DFT results

We ran RPBE ΔSCF on r²SCAN+rVV10 geometries on a C atom (bonded to H and 2 C, and to Mo of the surface; C-C 1.43 to 1.45 Å, C-surface Mo 2.58 Å) of intact adsorbed aniline on bare Mo(110) (coverage 0.89 per nm²) (remark: not checked against measurements) and found that its C 1s BE shift from C coordinated to H and 2 C in gaseous aniline (bonds to heavy atoms 1.39 and 1.39 Å), aligned to the vacuum level by adding the WF of the adsorbate-free surface is -0.90 eV.